Computed values

## gas-phase dissociative ionization e⁻ + SiEt(NMe2)2 → SiEt(NMe2) + NMe2⁺ + 2 e⁻
ωB97M-V//ωB97X-D3(BJ) results
remark: not checked against measurements; a ground state's spin is unsure; the ion is taken intact, though it has a lower isomer
thermochemical threshold Eth(0 K): 10.96 eV

## an isolated pair of neutral N and I atoms, lowest electronic state found, the interaction energy over the bare nuclei's repulsion
scalar-relativistic r2SCAN results
remark: not checked against measurements
Coulomb screening factor for atoms 0.5 Å apart: 0.0730
Coulomb screening factor for atoms 0.6 Å apart: 0.0499
Coulomb screening factor for atoms 0.7 Å apart: 0.0349
Coulomb screening factor for atoms 0.8 Å apart: 0.0253
Coulomb screening factor for atoms 0.9 Å apart: 0.0185
Coulomb screening factor for atoms 1 Å apart: 0.0130